| Formula | Space group | Method | Formation energy from the elements [eV/atom] |
|---|---|---|---|
| EuReH9 | Cmcm | DFT-r2SCAN | -0.30 |
| Mg15Zn | P-6m2 | DFT-r2SCAN | 0.00 |
| monoclinic I6InRu | C2, no. 5 | r2SCAN+rVV10 | -0.38 |
| Ca2NiRhSb2 | Ibam | DFT-r2SCAN | -0.77 |
| orthorhombic CaI3K | Cmcm, no. 63 | r2SCAN+rVV10 | -1.80 |
| triclinic Br6HPa | P-1, no. 2 | r2SCAN+rVV10 | -1.22 |
| monoclinic Cu5Nd5O13 | P2/m, no. 10 | DFT-r2SCAN | -2.30 |
| Zr2NbRu5B2 | P4/mbm | DFT-r2SCAN | -0.69 |
| monoclinic Ag2AsSbTe4 | P2/m, no. 10 | r2SCAN+rVV10 | -0.04 |
| tetragonal Fe2GeSi | P4/mmm, no. 123 | DFT-r2SCAN | 0.05 |
| orthorhombic C2GaNb4 | Cmcm, no. 63 | DFT-r2SCAN | -0.59 |
| monoclinic La5SbTe5 | C2/m, no. 12 | r2SCAN+rVV10 | -1.79 |
| orthorhombic As2K2Sn | Ibam, no. 72 | r2SCAN+rVV10 | -0.53 |
| tetragonal Cr2Rh5V | I4/mmm, no. 139 | DFT-r2SCAN | -0.20 |
| rhombohedral AuBa4Sb2 | R-3m, no. 166 | r2SCAN+rVV10 | -1.10 |
| monoclinic AuI4Ir | C2/c, no. 15 | r2SCAN+rVV10 | -0.06 |